First-principles data

Q: What does PBEsol give for gallium-site indium in Fe-Ga-Al compound Fe<sub>4</sub>GaAl<sub>5</sub> [P4/mmm] (1 in 4)?
A: The density of states within about 0.4 eV of the Fermi energy is 0.913 states/eV per atom, the spin polarisation of the electronic states near the Fermi level is -36.46 % and the maximum spin magnetic moment on a single atom is 0.936 μ_B.

Task: estimate the r2SCAN result for a neutral Ti interstitial in CuAlTiS4 [Imma] (28-atom cell).
Answer: density of states within about 0.4 eV of the Fermi energy 0.434 states/eV per atom

Q: What does r2SCAN+rVV10 give for IrPtTe<sub>6</sub> (iridium platinum telluride) [R-3]?
A: The density of states within about 0.4 eV of the Fermi energy is 0.383 states/eV per atom.

Q: What does PBEsol give for tin-site gold in Ti-Sn compound Ti<sub>2</sub>Sn [P6<sub>3</sub>/mmc] (1 in 12)?
A: The density of states within about 0.4 eV of the Fermi energy is 1.001 states/eV per atom.

Q: What does PBEsol give for Ba2Au6Ge3 [P-62m]?
A: The density of states within about 0.4 eV of the Fermi energy is 0.392 states/eV per atom, the G<sub>VRH</sub> is 10.92 GPa, the Young's modulus (Voigt–Reuss–Hill average) is 31.17 GPa, the C11 is 121.9 GPa, the C12 is 69.76 GPa and the C13 is 45.47 GPa.

Task: estimate the r2SCAN result for LaNi<sub>3</sub>GaB (lanthanum nickel gallium boride) [P-31m].
Answer: density of states within about 0.4 eV of the Fermi energy 0.609 states/eV per atom

Q: What does mBEEF give for tellurium-site sulfur (next to 3 Cu and 1 Sn) in Cu<sub>2</sub>SnTe<sub>3</sub> (copper tin telluride) [Cm] (1 in 15)?
A: The density of states within about 0.4 eV of the Fermi energy is 0.184 states/eV per atom.

Task: estimate the optB88-vdW result for a neutral O vacancy (next to 3 Ti) in TiNbO4 [Pmma] (24-atom cell).
Answer: density of states within about 0.4 eV of the Fermi energy 0.511 states/eV per atom, spin polarisation of the electronic states near the Fermi level 20.44 %, total spin moment m<sub>s</sub> of the cell 2.55 μ_B and maximum spin magnetic moment on a single atom 0.364 μ_B